Relaxed structures from a DFT study of C on Si's site near the interface of SiO2 on the polar faces of 4H-SiC (model 3)

They can include metastable forms and reference structures, such as a clean host or a free molecule. Learned potentials proposed many of the starting structures, and made any amorphous part.

A periodic cell (C92H8O62Si118, charge -2), relaxed in r2SCAN:
280
Lattice="11.0972 0 0 -0.4268 11.089 0 -0.2774 0.1456 26.3739" pbc="T T T"
C 4.122 4.521 0.579
C 3.288 7.508 0.614
C 0.041 0.064 0.736
C 8.04 0.794 0.651
C 5.032 1.534 0.683
C 1.961 2.196 0.734
C 10.133 3.023 0.714
C 7.129 3.766 0.672
C 1.16 5.236 0.735
C 5.519 9.655 0.685
C 9.301 5.978 0.787
C 6.318 6.716 0.764
C 0.342 8.184 0.783
C 8.515 8.978 0.815
C 2.416 10.425 0.832
Si 3.72 2.772 1.201
Si 9.774 1.271 1.251
Si 6.745 2.03 1.287
Si 0.73 3.511 1.316
Si 8.846 4.25 1.297
Si 5.848 4.987 1.286
Si 2.874 5.756 1.253
Si 8.033 7.209 1.342
Si 5.023 7.953 1.305
Si 4.195 10.893 1.266
Si -0.1 6.468 1.351
Si 2.035 8.673 1.371
Si 10.233 9.456 1.386
Si 7.186 10.192 1.352
Si 1.626 0.556 1.6
C 3.729 2.77 3.145
C 9.736 1.283 3.187
C 6.734 2.024 3.186
C 0.754 3.507 3.215
C 8.861 4.242 3.202
C 5.864 4.986 3.185
C 2.892 5.738 3.172
C -0.09 6.467 3.241
C 8.024 7.22 3.229
C 5.021 7.948 3.202
C 7.177 10.168 3.232
C 4.176 10.895 3.189
C 2.046 8.676 3.259
C 10.185 9.433 3.272
C 1.621 0.552 3.396
Si 6.31 0.302 3.834
Si 8.446 2.514 3.82
Si 5.444 3.26 3.802
Si 2.467 4.008 3.812
Si 10.571 4.742 3.845
Si 7.583 5.478 3.825
Si 4.592 6.22 3.823
Si 6.734 8.439 3.842
Si 3.351 1.056 3.867
Si 0.318 1.8 3.89
Si 1.618 6.951 3.861
Si 9.735 7.703 3.868
Si 3.751 9.176 3.853
Si 0.774 9.895 3.934
Si 8.889 10.659 3.86
C 6.312 0.296 5.731
C 8.447 2.514 5.724
C 5.453 3.257 5.708
C 2.473 4.002 5.72
C 10.582 4.743 5.743
C 7.588 5.477 5.725
C 4.598 6.219 5.722
C 6.734 8.432 5.737
C 3.75 9.177 5.75
C 3.339 1.048 5.758
C 0.33 1.791 5.774
C 1.622 6.954 5.756
C 9.731 7.699 5.761
C 0.77 9.906 5.809
C 8.88 10.651 5.756
Si 6.735 2.023 6.341
Si 8.875 4.245 6.348
Si 5.877 4.985 6.34
Si 1.621 0.557 6.396
Si 9.724 1.287 6.376
Si 3.753 2.775 6.358
Si 0.768 3.516 6.375
Si 2.899 5.722 6.366
Si -0.085 6.468 6.38
Si 8.019 7.202 6.361
Si 5.026 7.939 6.364
Si 2.051 8.673 6.402
Si 10.154 9.419 6.406
Si 7.168 10.152 6.365
Si 4.183 10.897 6.375
C 6.736 2.017 8.224
C 3.748 2.77 8.24
C 8.885 4.247 8.229
C 5.877 4.984 8.225
C 8.027 7.203 8.245
C 1.617 0.555 8.288
C 9.73 1.279 8.252
C 0.775 3.512 8.263
C 2.897 5.722 8.256
C -0.078 6.475 8.268
C 5.024 7.934 8.252
C 2.047 8.676 8.29
C 10.157 9.421 8.297
C 7.17 10.141 8.253
C 4.177 10.892 8.256
Si 7.169 3.751 8.831
Si -0.094 0.058 8.932
Si 8.023 0.781 8.864
Si 5.019 1.535 8.868
Si 2.055 2.282 8.916
Si 10.16 3.002 8.872
Si 4.168 4.485 8.882
Si 1.193 5.238 8.905
Si 9.312 5.978 8.877
Si 6.321 6.71 8.865
Si 3.32 7.439 8.915
Si 0.341 8.196 8.943
Si 8.456 8.915 8.921
Si 5.458 9.657 8.884
Si 2.471 10.405 8.913
C 8.02 0.767 10.736
C 5.013 1.53 10.748
C 10.163 2.989 10.747
C 7.174 3.75 10.69
C 6.33 6.711 10.74
C -0.099 0.064 10.842
C 2.061 2.286 10.82
C 4.163 4.48 10.769
C 1.188 5.239 10.796
C 9.329 5.981 10.758
C 3.312 7.433 10.816
C 8.467 8.903 10.831
C 5.456 9.648 10.766
C 2.47 10.412 10.801
C 0.347 8.208 10.858
Si 6.738 2.019 11.289
Si 8.892 4.243 11.307
Si 5.888 4.98 11.308
Si 9.685 1.292 11.44
Si 0.755 3.514 11.41
Si 8.036 7.155 11.44
Si 5.035 7.915 11.392
Si 7.167 10.136 11.397
Si 4.186 10.891 11.397
Si 1.622 0.561 11.453
Si 3.78 2.768 11.473
Si 2.889 5.696 11.457
Si -0.074 6.474 11.463
Si 2.063 8.704 11.482
Si 10.161 9.436 11.523
C 6.735 1.996 13.095
C 8.917 4.252 13.119
C 5.872 4.985 13.12
C 1.621 0.591 13.334
C 0.731 3.519 13.276
C 5.04 7.879 13.259
C 7.154 10.109 13.269
C 4.208 10.884 13.273
C 9.634 1.303 13.365
C 3.816 2.763 13.449
C 2.886 5.669 13.381
C -0.048 6.481 13.375
C 8.042 7.108 13.359
C 2.094 8.735 13.392
C 10.162 9.459 13.478
Si 6.338 0.334 13.786
Si 0.262 1.808 13.868
Si 8.3 2.659 13.869
Si 5.666 3.3 13.898
Si 10.527 4.747 13.892
Si 7.553 5.261 13.883
Si 4.639 6.134 13.862
Si 6.751 8.346 13.853
Si 3.375 1.003 13.963
Si 2.42 3.915 14.017
Si 1.683 6.996 13.985
Si 9.732 7.678 14.023
Si 3.866 9.162 13.962
Si 8.789 10.665 14.02
Si 0.814 9.992 14.078
C 7.178 3.733 15.11
O 6.46 0.567 15.395
O 0.124 1.932 15.472
O 10.185 4.739 15.492
O 4.823 5.916 15.464
H 9.714 7.641 15.501
O 6.708 8.225 15.471
O 3.437 0.736 15.574
O 2.143 3.632 15.633
O 1.929 7.226 15.569
O 4.25 9.161 15.581
O 8.456 10.697 15.646
O 0.981 10.236 15.714
H 7.192 3.743 16.196
Si 1.105 2.685 16.531
Si 5.552 8.728 16.499
Si 7.11 11.121 16.489
Si 2.375 0.12 16.664
Si 10.524 4.911 17.091
Si 4.642 6.019 17.075
Si 1.858 6.814 17.145
O 0.473 6.091 17.234
O 1.751 1.459 17.318
O 6.305 9.937 17.269
O 3.096 5.817 17.448
O 7.894 1.223 17.492
O 0.203 3.551 17.521
O 5.149 7.517 17.476
O 5.479 4.877 17.796
O 2.542 10.437 17.923
O 9.288 5.276 18.014
O 2.003 8.024 18.144
Si 7.52 1.711 18.986
O 6.937 3.207 19.014
Si 2.442 9.276 19.045
Si 5.58 4.078 19.216
O 4.322 3.147 19.492
Si 9.59 6.052 19.5
O 10.508 7.28 19.547
O 6.452 0.681 19.637
O 3.933 9.08 19.637
O 8.889 1.69 19.848
O 8.036 6.31 19.98
O 1.382 9.378 20.28
O 2.66 1.184 20.407
O 10.194 4.743 20.36
O 5.726 5.175 20.403
O 5.966 7.8 20.741
Si 3.651 2.295 20.776
Si 6.72 6.373 20.847
Si 4.732 8.801 21.012
Si 6.088 0.636 21.234
C 1.026 8.759 21.432
Si 8.91 1.622 21.456
O 5 1.735 21.611
O 5.279 10.195 21.628
O 3.165 3.547 21.767
Si 10.272 4.281 21.875
O 10.045 0.594 21.962
O 7.479 1.061 21.988
O 0.031 9.088 22.023
O 9.236 3.052 22.119
O 2.121 5.989 22.087
O 3.721 8.091 22.065
O 7.102 6.148 22.422
Si 2.216 7.573 22.382
O 0.63 3.888 22.47
Si 2.151 4.432 22.59
O 9.718 5.474 22.829
O 8.665 9.618 23.273
Si 8.313 5.903 23.434
Si 9.499 11 23.393
O 1.941 7.758 24.019
O -0.145 11.015 24.111
O 2.631 4.421 24.19
O 8.655 7.229 24.287
O 9.043 0.811 24.445
Si 8.051 8.688 24.417
O 5.28 4.205 24.604
O 7.854 4.864 24.58
O 6.443 8.576 24.572
O 7.081 2.412 24.669
O 3.958 9.178 24.717
O 5.982 11.084 24.664
O 4.103 6.501 24.768
Si 7.611 0.987 25.148
Si 3.905 4.91 25.061
Si 3.169 7.802 25.084
Si 6.751 3.879 25.182
Si 5.404 9.675 25.197
Si 0.815 0.406 25.532
O 1.361 1.982 25.692
O 8.562 9.383 25.791
O 1.743 10.569 25.788
H 4.77 1.655 25.958
H 9.888 3.192 25.988
H 0.838 5.376 26.01
H 6.059 6.87 26.043
H 9.049 6.15 26.071
H 0.076 8.342 26.058

A periodic cell (C92H8O62Si118, charge -1, net moment 1 μB), relaxed in r2SCAN:
280
Lattice="11.0972 0 0 -0.4268 11.089 0 -0.2774 0.1456 26.3739" pbc="T T T"
C 4.124 4.53 0.581
C 3.287 7.519 0.627
C 0.037 0.07 0.738
C 8.036 0.803 0.659
C 5.031 1.541 0.686
C 1.959 2.202 0.734
C 10.132 3.029 0.719
C 7.13 3.776 0.677
C 1.16 5.242 0.74
C 5.521 9.662 0.69
C 9.301 5.985 0.791
C 6.318 6.724 0.767
C 0.341 8.19 0.788
C 8.515 8.986 0.817
C 2.413 10.431 0.831
Si 3.719 2.776 1.206
Si 9.773 1.278 1.26
Si 6.741 2.038 1.297
Si 0.73 3.516 1.321
Si 8.848 4.257 1.307
Si 5.85 4.996 1.295
Si 2.872 5.762 1.262
Si 8.034 7.216 1.348
Si 5.025 7.96 1.316
Si 4.192 10.899 1.271
Si -0.1 6.473 1.359
Si 2.031 8.681 1.382
Si 10.233 9.461 1.394
Si 7.186 10.199 1.361
Si 1.625 0.562 1.603
C 3.729 2.773 3.147
C 9.735 1.286 3.191
C 6.733 2.028 3.191
C 0.753 3.509 3.219
C 8.861 4.245 3.207
C 5.864 4.989 3.189
C 2.892 5.741 3.176
C -0.09 6.47 3.246
C 8.024 7.223 3.232
C 5.021 7.952 3.208
C 7.176 10.172 3.237
C 4.174 10.898 3.191
C 2.045 8.68 3.265
C 10.184 9.436 3.276
C 1.62 0.555 3.397
Si 6.309 0.305 3.84
Si 8.446 2.516 3.826
Si 5.443 3.263 3.808
Si 2.466 4.009 3.817
Si 7.583 5.481 3.831
Si 4.592 6.223 3.829
Si 6.734 8.441 3.848
Si 3.35 1.058 3.871
Si 0.317 1.802 3.895
Si 10.572 4.744 3.85
Si 1.618 6.953 3.867
Si 9.734 7.705 3.873
Si 3.751 9.179 3.859
Si 0.773 9.898 3.939
Si 8.888 10.662 3.866
C 6.311 0.295 5.735
C 8.447 2.513 5.728
C 5.452 3.256 5.712
C 2.473 4.001 5.724
C 10.582 4.741 5.747
C 7.588 5.476 5.729
C 4.598 6.218 5.726
C 6.734 8.431 5.742
C 3.339 1.047 5.762
C 0.33 1.79 5.777
C 1.622 6.953 5.76
C 9.731 7.698 5.766
C 3.75 9.176 5.754
C 0.77 9.905 5.813
C 8.88 10.65 5.76
Si 6.734 2.022 6.345
Si 5.877 4.983 6.345
Si 1.621 0.555 6.399
Si 9.724 1.286 6.379
Si 3.752 2.773 6.362
Si 0.768 3.514 6.378
Si 8.874 4.243 6.352
Si 2.899 5.72 6.37
Si -0.085 6.465 6.384
Si 8.019 7.201 6.365
Si 5.026 7.937 6.368
Si 2.051 8.671 6.405
Si 10.154 9.417 6.409
Si 7.168 10.15 6.369
Si 4.182 10.896 6.378
C 6.735 2.013 8.228
C 3.748 2.765 8.244
C 8.885 4.241 8.233
C 5.877 4.978 8.231
C 8.026 7.198 8.248
C 1.618 0.549 8.293
C 9.73 1.275 8.256
C 0.775 3.506 8.268
C 2.897 5.717 8.26
C -0.078 6.47 8.273
C 5.024 7.928 8.256
C 2.048 8.671 8.293
C 10.157 9.416 8.3
C 7.17 10.136 8.256
C 4.176 10.887 8.26
Si 7.17 3.746 8.835
Si -0.094 0.052 8.933
Si 8.023 0.776 8.865
Si 5.019 1.53 8.871
Si 2.056 2.275 8.918
Si 10.161 2.997 8.874
Si 4.168 4.479 8.885
Si 1.193 5.232 8.906
Si 9.311 5.972 8.877
Si 6.321 6.705 8.867
Si 3.32 7.433 8.917
Si 0.342 8.191 8.943
Si 8.456 8.909 8.921
Si 5.458 9.652 8.884
Si 2.471 10.397 8.916
C 8.021 0.759 10.738
C 7.177 3.742 10.697
C 6.33 6.702 10.743
C 5.013 1.521 10.753
C 2.063 2.274 10.825
C 10.164 2.981 10.752
C 4.162 4.471 10.776
C 1.189 5.229 10.799
C 9.327 5.971 10.759
C 3.312 7.423 10.822
C 8.467 8.894 10.833
C 5.457 9.64 10.768
C 2.469 10.398 10.808
C -0.525 11.144 10.845
C 0.348 8.2 10.859
Si 6.739 2.01 11.29
Si 8.895 4.235 11.313
Si 5.889 4.971 11.309
Si 9.685 1.283 11.438
Si 0.758 3.503 11.409
Si 8.035 7.147 11.438
Si 5.036 7.908 11.39
Si 7.168 10.127 11.394
Si 4.185 10.88 11.395
Si 1.623 0.548 11.452
Si 3.78 2.758 11.474
Si 2.888 5.687 11.46
Si -0.077 6.465 11.452
Si 2.062 8.688 11.488
Si 10.161 9.426 11.521
C 6.736 1.985 13.098
C 8.925 4.243 13.134
C 5.873 4.973 13.123
C 1.623 0.573 13.337
C 0.736 3.503 13.281
C 5.041 7.87 13.259
C 7.154 10.098 13.268
C 4.206 10.868 13.273
C 9.635 1.291 13.366
C 2.884 5.657 13.396
C -0.054 6.471 13.356
C 8.04 7.098 13.361
C 2.092 8.709 13.415
C 3.818 2.749 13.456
C 10.163 9.447 13.481
Si 6.336 0.32 13.778
Si 0.264 1.789 13.861
Si 8.303 2.645 13.87
Si 5.668 3.287 13.898
Si 10.544 4.741 13.88
Si 7.554 5.253 13.885
Si 4.641 6.126 13.854
Si 6.752 8.338 13.85
Si 3.378 0.988 13.959
Si 2.423 3.898 14.023
Si 1.661 6.969 13.988
Si 9.731 7.665 14.016
Si 3.865 9.146 13.961
Si 8.789 10.652 14.016
Si 0.813 9.974 14.08
C 7.182 3.722 15.114
O 6.443 0.543 15.39
O 0.132 1.892 15.471
O 10.286 4.783 15.504
O 4.829 5.925 15.461
H 9.723 7.62 15.496
O 6.706 8.223 15.473
O 3.442 0.721 15.575
O 2.14 3.608 15.647
O 1.771 7.122 15.604
O 4.231 9.13 15.591
O 8.454 10.685 15.644
O 0.99 10.207 15.722
H 7.193 3.727 16.2
Si 1.113 2.638 16.525
Si 5.55 8.723 16.497
Si 7.103 11.107 16.472
Si 2.386 0.091 16.653
Si 10.557 4.853 17.103
Si 4.657 6.022 17.062
Si 1.845 6.756 17.178
O 1.763 1.422 17.331
O 6.3 9.932 17.274
O 3.115 5.796 17.445
O 7.876 1.227 17.462
O 0.189 3.477 17.528
O 0.488 6.011 17.503
O 5.155 7.514 17.488
O 5.505 4.882 17.785
O 2.565 10.414 17.922
O 9.258 5.188 17.981
O 2.007 7.981 18.17
Si 7.528 1.704 18.955
O 6.969 3.215 19.023
Si 2.48 9.247 19.028
Si 5.61 4.083 19.192
O 10.214 7.44 19.247
Si 9.496 6.023 19.395
O 4.349 3.142 19.471
O 6.434 0.707 19.618
O 3.963 9.083 19.643
O 8.906 1.647 19.8
O 8.022 6.299 19.99
O 10.335 4.96 20.335
O 1.419 9.384 20.269
O 2.569 1.333 20.41
O 5.726 5.162 20.399
Si 3.671 2.385 20.779
O 5.979 7.79 20.755
Si 6.7 6.356 20.876
Si 4.765 8.814 21.02
Si 6.101 0.65 21.216
Si 8.924 1.661 21.411
C 1.047 8.75 21.417
O 4.917 1.66 21.594
O 5.344 10.203 21.615
O 3.216 3.63 21.753
Si 10.321 4.366 21.826
O 9.276 3.136 21.95
O -0.019 8.988 21.918
O 10.027 0.638 21.98
O 7.464 1.174 21.951
O 2.148 6.045 22.085
O 3.749 8.141 22.087
O 0.669 3.938 22.41
O 7.108 6.114 22.427
Si 2.252 7.621 22.416
Si 2.183 4.492 22.595
O 9.731 5.511 22.805
O 8.653 9.651 23.276
Si 8.325 5.902 23.447
Si 9.473 11.041 23.416
O 1.94 7.8 24.032
O -0.159 11.031 24.109
O 2.649 4.441 24.181
O 8.648 7.247 24.268
O 9.024 0.861 24.449
Si 8.041 8.707 24.418
O 5.302 4.265 24.597
O 7.896 4.84 24.574
O 6.435 8.584 24.561
O 7.04 2.419 24.672
O 3.955 9.2 24.725
O 5.987 11.087 24.66
O 4.085 6.527 24.765
Si 3.916 4.937 25.076
Si 3.166 7.829 25.114
Si 7.592 1.005 25.169
Si 6.757 3.894 25.194
Si 5.405 9.684 25.208
Si 0.81 0.41 25.54
O 1.359 1.986 25.69
O 8.553 9.396 25.789
O 1.735 10.568 25.785
H 4.77 1.662 25.961
H 9.887 3.198 25.994
H 0.837 5.383 26.014
H 6.057 6.879 26.046
H 9.054 6.154 26.076
H 0.075 8.348 26.064

A periodic cell (C92H8O62Si118), relaxed in HSE06:
280
Lattice="11.0972 0 0 -0.4268 11.089 0 -0.2774 0.1456 26.3739" pbc="T T T"
C 3.24 7.494 0.539
C 4.097 4.501 0.587
C 8.008 0.796 0.674
C 5.007 1.535 0.701
C 10.106 3.02 0.737
C 7.117 3.773 0.679
C 1.125 5.226 0.744
C 5.48 9.651 0.663
C 0.016 0.062 0.753
C 1.934 2.19 0.751
C 9.271 5.976 0.797
C 6.286 6.716 0.754
C 0.306 8.18 0.793
C 8.488 8.988 0.812
C 2.389 10.421 0.832
Si 3.691 2.76 1.234
Si 2.841 5.751 1.243
Si 9.748 1.271 1.28
Si 6.716 2.036 1.31
Si 0.703 3.504 1.344
Si 8.827 4.251 1.329
Si 5.824 4.988 1.297
Si 8.003 7.213 1.348
Si 4.977 7.946 1.278
Si 4.164 10.892 1.279
Si -0.13 6.464 1.371
Si 2.007 8.664 1.359
Si 10.204 9.454 1.41
Si 7.148 10.188 1.362
Si 1.603 0.552 1.625
C 9.707 1.283 3.203
C 6.706 2.03 3.199
C 3.701 2.77 3.162
C 0.725 3.506 3.234
C 8.833 4.245 3.22
C 5.835 4.987 3.189
C 2.863 5.74 3.163
C 7.992 7.223 3.231
C 4.982 7.948 3.183
C 7.142 10.169 3.235
C 4.147 10.896 3.194
C -0.12 6.467 3.253
C 2.019 8.672 3.251
C 10.155 9.433 3.285
C 1.593 0.551 3.414
Si 6.279 0.305 3.844
Si 8.418 2.517 3.838
Si 5.415 3.264 3.816
Si 2.438 4.012 3.823
Si 7.552 5.482 3.835
Si 4.56 6.224 3.822
Si 6.697 8.439 3.841
Si 3.325 1.057 3.883
Si 0.29 1.8 3.908
Si 10.544 4.744 3.862
Si 1.591 6.952 3.865
Si 9.703 7.703 3.879
Si 3.721 9.176 3.854
Si 0.748 9.891 3.942
Si 8.856 10.659 3.871
C 6.282 0.302 5.738
C 8.418 2.519 5.735
C 5.423 3.264 5.717
C 2.444 4.01 5.729
C 7.557 5.482 5.732
C 4.567 6.225 5.722
C 6.7 8.435 5.737
C 3.312 1.054 5.77
C 0.302 1.796 5.787
C 10.554 4.747 5.755
C 1.594 6.959 5.759
C 9.701 7.702 5.768
C 3.721 9.181 5.751
C 0.744 9.908 5.816
C 8.849 10.654 5.763
Si 6.704 2.03 6.348
Si 5.845 4.992 6.347
Si 1.594 0.561 6.403
Si 9.694 1.292 6.382
Si 3.723 2.783 6.368
Si 0.741 3.523 6.385
Si 8.845 4.251 6.356
Si 2.869 5.729 6.374
Si -0.113 6.473 6.387
Si 7.988 7.207 6.364
Si 4.994 7.943 6.367
Si 2.024 8.677 6.408
Si 10.126 9.422 6.41
Si 7.136 10.155 6.366
Si 4.153 10.902 6.38
C 6.703 2.028 8.231
C 8.856 4.257 8.237
C 5.844 4.993 8.235
C 7.997 7.209 8.247
C 1.59 0.562 8.298
C 9.7 1.289 8.257
C 3.716 2.782 8.251
C 0.747 3.523 8.275
C 2.866 5.733 8.267
C -0.104 6.483 8.278
C 4.992 7.941 8.257
C 2.02 8.682 8.298
C 10.13 9.427 8.3
C 7.139 10.148 8.253
C 4.145 10.9 8.263
Si 7.14 3.762 8.834
Si 10.973 0.066 8.928
Si 7.992 0.79 8.857
Si 4.986 1.545 8.872
Si 2.024 2.292 8.921
Si 10.131 3.013 8.874
Si 4.134 4.498 8.892
Si 1.166 5.248 8.916
Si 9.286 5.988 8.88
Si 6.291 6.72 8.864
Si 3.29 7.446 8.925
Si 0.316 8.204 8.946
Si 8.427 8.923 8.914
Si 5.427 9.665 8.881
Si 2.442 10.409 8.92
C 7.987 0.78 10.726
C 7.149 3.766 10.698
C 6.301 6.724 10.741
C 10.967 0.076 10.836
C 4.976 1.544 10.756
C 2.029 2.3 10.831
C 10.135 3.003 10.753
C 4.125 4.499 10.789
C 1.162 5.254 10.819
C 9.308 5.993 10.765
C 3.282 7.442 10.838
C 8.44 8.913 10.823
C 5.425 9.659 10.765
C 2.439 10.414 10.817
C 0.324 8.219 10.866
Si 6.706 2.031 11.276
Si 8.87 4.259 11.313
Si 5.858 4.995 11.302
Si 1.589 0.571 11.438
Si 9.651 1.304 11.42
Si 0.723 3.529 11.418
Si 8.009 7.167 11.426
Si 5.008 7.928 11.388
Si 7.139 10.148 11.373
Si 4.156 10.9 11.395
Si 3.744 2.787 11.476
Si 2.853 5.716 11.491
Si -0.097 6.492 11.473
Si 2.035 8.705 11.505
Si 10.134 9.447 11.503
C 6.703 2.011 13.084
C 8.903 4.273 13.138
C 5.841 5 13.117
C 7.129 10.123 13.242
C 1.589 0.607 13.32
C 9.596 1.317 13.343
C 0.694 3.54 13.301
C 8.016 7.117 13.346
C 5.017 7.893 13.261
C 4.18 10.896 13.282
C -0.069 6.512 13.397
C 3.78 2.792 13.463
C 2.846 5.698 13.466
C 2.071 8.739 13.452
C 10.14 9.473 13.451
Si 6.319 0.346 13.764
Si 0.221 1.815 13.839
Si 8.269 2.67 13.85
Si 6.734 8.365 13.819
Si 3.343 1.029 13.93
Si 5.637 3.314 13.882
Si 10.505 4.789 13.909
Si 7.522 5.278 13.87
Si 4.623 6.153 13.867
Si 9.697 7.703 14.004
Si 3.853 9.173 13.974
Si 8.77 10.67 13.97
Si 2.373 3.928 14.056
Si 1.634 7.025 14.093
Si 0.78 10.011 14.058
C 7.15 3.742 15.093
O 6.465 0.56 15.378
O 0.061 1.89 15.45
O 6.728 8.265 15.441
O 4.855 5.948 15.475
H 9.668 7.692 15.485
O 3.382 0.813 15.552
O 10.227 4.904 15.55
O 4.246 9.129 15.603
O 8.47 10.658 15.601
O 2.027 3.644 15.686
O 0.936 10.266 15.702
O 1.727 7.248 15.75
H 7.154 3.731 16.177
Si 7.134 11.088 16.425
Si 0.978 2.663 16.523
Si 5.585 8.738 16.479
Si 2.328 0.162 16.596
Si 10.542 4.935 17.138
Si 4.743 6.057 17.072
O 1.668 1.458 17.336
Si 1.869 6.815 17.32
O 6.323 9.948 17.26
O 7.971 1.169 17.434
O -0.04 3.444 17.511
O 3.219 5.992 17.528
O 5.309 7.518 17.497
O 0.68 5.828 17.582
O 5.471 4.815 17.776
O 2.591 10.456 17.805
O 9.434 5.645 18.091
O 1.85 7.827 18.618
Si 7.642 1.631 18.92
O 7.07 3.135 18.917
Si 5.78 4.067 19.174
Si 2.572 10.378 19.418
Si 9.855 6.415 19.5
O -0.283 7.785 19.474
O 6.561 0.66 19.647
O 4.537 3.13 19.657
C 1.054 8.151 19.715
O 9.025 1.571 19.756
O 3.918 9.566 19.822
O 1.2 9.534 19.891
O 3.049 0.811 20.051
O 8.403 6.852 20.072
O 6.206 5.219 20.226
O 10.554 5.266 20.412
O 5.993 7.843 20.443
Si 3.847 2.087 20.722
Si 6.946 6.569 20.725
O 1.449 7.519 20.898
Si 4.862 8.884 20.947
Si 6.306 0.562 21.254
Si 9.061 1.7 21.359
O 5.014 1.441 21.638
O 2.928 2.984 21.701
O 9.423 3.217 21.729
O 5.645 10.109 21.683
Si 10.404 4.492 21.821
O 7.604 1.251 21.94
O 3.875 8.062 21.917
O 10.121 0.689 22.023
O 2.771 5.652 22.015
Si 2.501 7.249 22.129
O 7.194 6.346 22.315
O 0.717 4.056 22.442
Si 2.318 4.2 22.574
O 9.704 5.514 22.837
O 8.74 9.65 23.269
Si 8.297 5.981 23.425
Si 9.487 11.076 23.454
O 2.05 7.618 23.693
O -0.144 11.046 24.126
O 2.744 4.154 24.151
O 8.672 7.283 24.285
Si 8.059 8.741 24.422
O 9.006 0.837 24.474
O 7.774 4.917 24.497
O 6.453 8.624 24.526
O 5.29 4.159 24.608
O 3.961 9.11 24.64
O 7.124 2.437 24.671
O 4.036 6.398 24.724
O 5.947 11.107 24.665
Si 3.14 7.737 24.959
Si 3.908 4.818 25.085
Si 7.571 0.999 25.196
Si 6.76 3.89 25.199
Si 5.373 9.675 25.18
Si 0.803 0.409 25.574
O 1.342 1.979 25.726
O 8.533 9.416 25.803
O 1.725 10.568 25.798
H 4.74 1.664 25.977
H 9.864 3.19 26.014
H 0.782 5.359 26.02
H 6.034 6.86 26.034
H 9.025 6.138 26.082
H 0.018 8.336 26.07
